Calculations on gaseous MgF(OH) (name: fluoro(hydroxo)magnesium) with ωB97X-D3(BJ) yield a Hirshfeld charge on the Mg atom of 0.82 e, a Hirshfeld charge on the F atom of -0.44 e and a Hirshfeld charge on the hydroxo ligand of -0.38 e.
With ωB97X-D3(BJ), we obtain for gaseous MgCl(NHtBu) (name: (tert-butylamido)chloromagnesium) a Hirshfeld charge on the Mg atom of 0.62 e, a Hirshfeld charge on the Cl atom of -0.38 e and a Hirshfeld charge on the tert-butylamido ligand of -0.24 e.
With ωB97X-D3(BJ), we obtain for gaseous MgCp(SMe) (name: (cyclopentadienyl)(methanethiolato)magnesium) a Hirshfeld charge on the Mg atom of 0.52 e, a Hirshfeld charge on the cyclopentadienyl ligand of -0.19 e and a Hirshfeld charge on the methanethiolato ligand of -0.33 e.
With ωB97X-D3(BJ), we obtain for gaseous Mg(OEt)⁺ (singlet, cation of: ethoxomagnesium) a Hirshfeld charge on the Mg atom of 1.21 e and a Hirshfeld charge on the ethoxo ligand of -0.21 e.